Simulation summary

ferroelectric orthorhombic ZrO₂, strontium incorporated on the zirconium sublattice by DD-RSH-CAM (remark: this charge state isn't settled) -> distance from the Sr atom to its nearest neighbour, O (charge +2) 2.26 Å, displacement of the Sr atom from the lattice site (charge +2) 0.24 Å, distance from the Sr atom to its nearest neighbour, O (charge +1) 2.26 Å, displacement of the Sr atom from the lattice site (charge +1) 0.08 Å, distance from the Sr atom to its nearest neighbour, O (charge 0) 2.26 Å, displacement of the Sr atom from the lattice site (charge 0) 0.08 Å
sinoite (Si₂ON₂), strontium incorporated on the silicon sublattice by DFT-HSE06 -> distance from the Sr atom to its nearest neighbour, O (charge +2) 2.27 Å, displacement of the Sr atom from the lattice site (charge +2) 2.48 Å, distance from the Sr atom to its nearest neighbour, O (charge -1) 2.18 Å, displacement of the Sr atom from the lattice site (charge -1) 1.98 Å, distance from the Sr atom to its nearest neighbour, O (charge -2) 2.20 Å, displacement of the Sr atom from the lattice site (charge -2) 0.90 Å
β-Ga₂O₃ (space group C2/m), strontium incorporated on the gallium sublattice, on the 4i site with 6 O neighbours at a mean 2.00 Å by DFT-r2SCAN -> distance from the Sr atom to its nearest neighbour, O (charge 0) 2.25 Å, displacement of the Sr atom from the lattice site (charge 0) 0.33 Å, distance from the Sr atom to its nearest neighbour, O (charge -1) 2.26 Å, displacement of the Sr atom from the lattice site (charge -1) 0.24 Å